When trigonal tin zinc oxide (SnZnO2) (space group P3m1, trigonal) (same cell size and shape as CdZnO2) is calculated with GGA-PBE, the average nearest-neighbor distance is 2.049 Å and the average Sn-site bond length (4 nearest neighbors) is 2.286 Å.
We ran MACE-MPA-0 (machine-learned potential) on hexagonal Ti-Zn-Tl-Sn compound Ti12Zn2TlSn (space group P-6m2, hexagonal) and found that its ΔEf is -0.11 eV atom⁻¹.
We ran PET-OMAD-S (machine-learned potential) on monoclinic zirconium titanium nitride (ZrTi7N8) (space group P2/m, monoclinic) and found that its ΔEf is -1.94 eV atom⁻¹.
When tetragonal magnesium copper oxide (MgCuO2) (space group P4mm, tetragonal) is calculated with rev-vdW-DF2, the volumetric mass density is 4.901 g cm⁻³, the average nearest-neighbor distance is 1.988 Å, the a is 3.764 Å, the c-axis lattice parameter is 2.867 Å and the average Cu-site bond length (4 nearest neighbors) is 1.883 Å.